Calculated properties

orthorhombic Sn(OH)N in Cmc2_1 | HSE06+D3 | calculated smallest valence-to-conduction band separation at the same k-point 2.04 eV | theoretical density 5.89 g/cm^3 | energy relative to the most stable decomposition products 197 meV/atom
orthorhombic GeOF2 in Pna2_1 | HSE06 | calculated smallest valence-to-conduction band separation at the same k-point 6.71 eV | theoretical density 3.01 g/cm^3 | energy relative to the most stable decomposition products -1 meV/atom